DFT results

Task: estimate the ωB97X-D3(BJ) result for the product complex of the gas-phase protolysis Mo(N(CH3)2)4 + (CH3)2NNH2 → Mo(CH3N(CH3)NH)(N(CH3)2)3 + HN(CH3)2 (singlet).
Answer: H–N distance (bond formed in the reaction) 1.02 Å and Mayer bond order of the H–N bond formed in the reaction 0.91